First-principles data

r2SCAN run on Sc2Se (Pnma) finished: computed band gap = 0.0 eV